{"compound": "Y6CoBr10", "space_group": "P-1", "method": "HISS", "magnetic moment [Bohr magnetons per atom]": 0.06}
{"compound": "YTi₂Ga₂ (100)", "space_group": "I4/mmm", "system": "d_slab = 4.0 Å", "method": "PBEsol+SOC", "magnetic moment [Bohr magnetons per atom]": 0.51}
{"compound": "Ni5Si", "space_group": "Cmmm", "method": "r2SCAN meta-GGA", "magnetic moment [Bohr magnetons per atom]": 0.31}
{"compound": "URh2Ge2", "space_group": "P4/nmm", "system": "(100) surface, 6.2 Å film", "method": "GGA-PBEsol", "remark": "not the ground state", "magnetic moment [Bohr magnetons per atom]": 0.52}
{"compound": "Mn₆Pt₂PdNi", "space_group": "P4mm", "method": "GGA-PBEsol", "remark": "doubtful", "magnetic moment [Bohr magnetons per atom]": 1.76}
{"compound": "NdBr₃", "space_group": "Cmcm", "method": "DFT-LDA", "magnetic moment [Bohr magnetons per atom]": 0.75}
{"compound": "Cs2Ag2CrTe4", "space_group": "C2/m", "method": "r2SCAN+rVV10", "magnetic moment [Bohr magnetons per atom]": 0.30}
{"compound": "wolframite-type NiMoO₄ (001)", "space_group": "P2/c", "system": "d_slab = 9.7 Å", "method": "HSE06 hybrid DFT", "remark": "not the ground state", "magnetic moment [Bohr magnetons per atom]": 0.33}
{"compound": "SrCoNiP₂ (100)", "space_group": "I-4m2", "system": "d_slab = 3.8 Å", "method": "HSEsol", "magnetic moment [Bohr magnetons per atom]": 0.20}
{"compound": "Ba2MnO4", "space_group": "I4/mmm", "method": "GGA-PBEsol", "remark": "not the ground state", "magnetic moment [Bohr magnetons per atom]": 0.43}
{"compound": "double perovskite Sr₂FeReO₆ (100)", "space_group": "I4/m", "system": "d_slab = 8.3 Å", "method": "r2SCAN meta-GGA", "remark": "doubtful", "magnetic moment [Bohr magnetons per atom]": 0.43}
{"compound": "MnCuFeGe₃", "space_group": "Imma", "method": "GGA-PBEsol", "magnetic moment [Bohr magnetons per atom]": 0.28}
{"compound": "Co₅Ni (10-10)", "space_group": "P-62m", "system": "d_slab = 14.8 Å", "method": "DFT-LDA", "magnetic moment [Bohr magnetons per atom]": 1.47}
{"compound": "In₂CrTeO₈", "space_group": "Cmmm", "method": "r2SCAN+rVV10", "magnetic moment [Bohr magnetons per atom]": 0.17}
{"compound": "rocksalt NpN (001)", "system": "d_slab = 9.6 Å", "method": "DFT-LDA", "magnetic moment [Bohr magnetons per atom]": 1.54}
{"compound": "CsKRhF₆", "space_group": "P3m1", "method": "GGA-PBEsol", "magnetic moment [Bohr magnetons per atom]": 0.11}